Calculated properties

When a (010) slab of MgKAsO₄ [Pna2₁] is calculated with DFT (r2SCAN), the surface energy γ is 0.6 J/m^2.

When a (101) slab of AlFe₁₄V [Cmmm] is calculated with DFT (r2SCAN), the surface energy γ is 2.6 J/m^2.

We ran r²SCAN+rVV10 on a (001) slab of OsKSi [P4/nmm] and found that its surface energy γ is 0.2 J/m^2.

When a (001) slab of Ag₄TeS₅ [I4/m] is calculated with r²SCAN+rVV10, the surface energy γ is 0.5 J/m^2.

When a (111) slab of Al₂Co [Fd-3m] (nonmagnetic calculation) is calculated with DFT (r2SCAN), the surface energy γ is 1.9 J/m^2.

We ran DFT (r2SCAN) on a (110) slab of pyrite-type RhTe₂ and found that its surface energy γ is 0.5 J/m^2.

We ran DFT (r2SCAN) on a (001) slab of ZnCu₂SiSe₂S₂ [C2] and found that its surface energy γ is 0.6 J/m^2.

When the (10-1) surface of Ag2CdSiSe3S [Pc] is calculated with DFT (r2SCAN), the surface energy γ is 0.3 J/m^2.